Computed values

According to PBE0-D3(BJ)/SMD//B3LYP-D4, the cleavage of the Ge–O bond by aqueous HF2⁻ in the Ge(OGeH3)2(OH)-OGeH3 cluster model of GeO2 (3 extra explicit H2O, [etchant] = 1 M, associative pathway) (remark: this method missed its lab check; no saddle was found, so a constrained structure stands in for it) has a ΔG‡ for Ge-O bond cleavage via TS3 measured from the separated reactants at 25 °C of 35.9 kJ mol⁻¹.